Crystal; Case; Functional; Remark; Result
K on W's site in amorphous W64B20N16; mean over sites; r²SCAN; "not checked against measurements; a learned potential made the glass"; E_f of the substitutional defect relative to bulk K and bulk W 4.85 eV
amorphous In-Ga-O with In:Ga = 1:1; "metal with the most spin at an O vacancy holding one H (charge 0; with one electron trapped on metals)"; r²SCAN; "not checked against measurements; a learned potential made the glass; this method's Ga and In couplings were 30 to 70% too small in two measured radicals; the isotropic part lacks core polarization; such forms are almost never the stable ones; some sites may ionize in a larger cell; some sites have a separate and much higher structure than the next lower charge's"; "A_iso for ¹¹⁵In (mean, 7 In sites) 5556 MHz; isotropic ¹¹⁵In HFCC (minimum over 7 sites with In as that atom) 2786 MHz; isotropic hyperfine coupling constant (hfcc) of indium-115, maximum for the 7 sites in which that atom is indium 7643 MHz; 1σ of the isotropic ¹¹⁵In HFC over 7 sites where that metal is In 1949 MHz; ⟨A_iso⟩ for ¹¹⁵In over the 3 sites bonded to 3 O 5062 MHz; ⟨A_iso⟩ for ¹¹⁵In over the 4 sites bonded to 4 O 5927 MHz"